Simulation summary

Formula & Space group & Method & Remark & Result \\
\hline
Y2HfN3 & P-3m1 & r2SCAN & - & DOS within ~0.2 eV of E$_F$ 0.177 states/eV per atom \\
MoP$_2$ & C2/m & r2SCAN & without LO-TO splitting & highest-frequency Γ mode without LO–TO splitting 467 1/cm \\
RuW$_2$Ta$_3$ & P3m1 & r2SCAN & - & out-of-plane (c-axis) ρλ product 12.91 10⁻¹⁶ Ω m² \\
NiAu & Pm$\bar{3}$m & MACE-MPA-0 (machine-learned potential) & without LO-TO splitting & highest-frequency Γ mode without LO–TO splitting 167 1/cm \\